{"compound": "SiO2 (amorphous, dried, strained exposed Si, 1.4 free OH/nm²)", "system": "HfCl4 adsorbed, surface cell area 1.45 nm²", "method": "ωB97M-V//r2SCAN+rVV10", "remark": "not checked against measurements; one patch of a glass that a learned potential made; the slab has a lower form", "molecular adsorption energy (negative if bound) [eV]": -1.30}